First-principles data

We ran SCAN+rVV10 on Zr substituting for vanadium (Zr(V)) in TaV2C2 (R-3m) (substitution level 1/14) and found that its N(E) within ~0.4 eV of EF is 0.479 states/eV per atom.
When Sc5Ag4Tl (P4/mmm) is calculated with DFT-PBEsol, the N(E) within ~0.4 eV of EF is 0.999 states/eV per atom.
We ran DFT (LDA) on TaIr2RuSi2 (I4mm) (remark: doubtful: the average over energy may be far from the value at the Fermi level itself, and can even change the other way) and found that its N(E) within ~0.4 eV of EF is 0.298 states/eV per atom.
When Mo3Al2C (P4132) is calculated with SCAN, the N(E) within ~0.4 eV of EF is 0.628 states/eV per atom.
When a neutral Ga-on-Si antisite in Pt2GaSi (P21/m) (32-atom cell) is calculated with rev-vdW-DF2, the N(E) within ~0.4 eV of EF is 0.246 states/eV per atom.
We ran DFT-PBEsol on Hf2GaC (R-3m) and found that its N(E) within ~0.4 eV of EF is 0.320 states/eV per atom.
We ran HISS on Zr substituting for vanadium (Zr(V)) in TaVSi2As2 (P4mm) (substitution level 1/4) and found that its N(E) within ~0.4 eV of EF is 0.183 states/eV per atom.
When Sn substituting for Ge (SnGe) in Ti5Ge3 (P-31m) (substitution level 1/18) is calculated with HISS, the N(E) within ~0.4 eV of EF is 0.395 states/eV per atom.
When Zn substituting for Fe in FeCo2Pt (P4/mmm) (25% Zn) is calculated with MS-B86bl, the N(E) within ~0.4 eV of EF is 0.730 states/eV per atom, the spin polarization around the Fermi energy is -55.30 %, the net spin magnetic moment per cell is 24.71 μB and the largest atomic spin magnetic moment is 3.025 μB.
We ran BEEF-vdW on HfZrTa2Ge2 (I4mm) and found that its N(E) within ~0.4 eV of EF is 0.492 states/eV per atom.
We ran HSEsol on Pt substituting for Ti (PtTi) (15-fold site) in D88 pentatitanium trisilicide (substitution level 1/20) and found that its N(E) within ~0.4 eV of EF is 0.458 states/eV per atom.
When neutral interstitial O (O(i)) in Ag14GaGe (Amm2) (simulation box of 32 atoms) is calculated with DFT-PBEsol, the N(E) within ~0.4 eV of EF is 0.275 states/eV per atom.
We ran DFT-PBEsol on I substituting for Br (IBr) (site 1 of 2) in Rb2WClBr5 (I4mm) (substitution level 1/20) and found that its N(E) within ~0.4 eV of EF is 0.785 states/eV per atom.
When N substituting for O (NO) in U4Te3O4 (I4/mmm) (N doping level: 25%) is calculated with MS-B86bl, the N(E) within ~0.4 eV of EF is 1.675 states/eV per atom, the spin polarization around the Fermi energy is 97.66 %, the net spin magnetic moment per cell is 8.995 μB and the largest atomic spin magnetic moment is 2.468 μB.
When skutterudite SrPt4Ge12 is calculated with optB88-vdW, the N(E) within ~0.4 eV of EF is 0.511 states/eV per atom.
We ran DFT (LDA) on Pb substituting for In (PbIn) (site 2 of 2) in In3BiTe4 (Pmmn) (substitution level 1/12) and found that its N(E) within ~0.4 eV of EF is 0.453 states/eV per atom.
When HfNbZr2Ti4As4 (Amm2) is calculated with DFT-HSE06, the N(E) within ~0.4 eV of EF is 0.428 states/eV per atom, the highest zone-center phonon frequency of the computed cell is 376.8 cm⁻¹ and the ΔH_mix relative to HfZrTi2As2 (Cmcm) and NbZrTi2As2 (Cmcm) is -4.249 meV per atom.
We ran r2SCAN+rVV10 on a neutral La interstitial (La(i)) in Ba4La3YTe8 (R-3m) (simulation box of 32 atoms) and found that its N(E) within ~0.4 eV of EF is 0.530 states/eV per atom.
We ran HSE03 on Pb substituting for Si in Sr5Ge2Si (I4/mcm) (1 in 4) and found that its N(E) within ~0.4 eV of EF is 0.397 states/eV per atom.
When Ga6N2As3Sb (Pmm2) is calculated with optB88-vdW, the N(E) within ~0.4 eV of EF is 0.087 states/eV per atom.
When a neutral Ti interstitial in TiWP2 (P-3m1) (36-atom cell) is calculated with rVV10, the N(E) within ~0.4 eV of EF is 0.485 states/eV per atom.
We ran DFT-HSE06 on TaNi6In (P4/mmm) and found that its N(E) within ~0.4 eV of EF is 0.161 states/eV per atom.
When HfZr3SeTe7 (Pm) is calculated with r2SCAN+SOC, the N(E) within ~0.4 eV of EF is 0.233 states/eV per atom.
When RuCo3CuAl3 (P4mm) is calculated with SOGGA, the N(E) within ~0.4 eV of EF is 0.730 states/eV per atom, the spin polarization around the Fermi energy is -36.68 % and the largest atomic spin magnetic moment is 1.659 μB.